First-principles data

Within vdW-DF-C09, NiCoAl (F-43m) (-2.25% biaxial strain in the (001) plane) is found to have a net moment of 0.35 μB per atom.
Within GGA-PBE, tetragonal Nb2W2Mo (I4/mmm) (biaxially strained by +3% in the (001) plane) is found to have a density of states within about 0.2 eV of the Fermi level of 0.570 states/eV per atom, an energy relative to the unstrained cell of 41.21 meV/atom and a mean in-plane stress, positive in tension of 12.30 GPa.